Simulation summary

## Si-I, nitrogen–sulfur complex (N_{Si}–S_{Si}), charge +1, atom: S with 3 Si at 2.31 Å, part of the defect
r2SCAN ΔSCF results
remark: such values missed their lab check, which had only other elements; one k-point can split like atoms by about 0.3 eV
initial-state contribution to the S 2p core-level shift relative to substitutional S on the Si site in charge state 0: 0.09 eV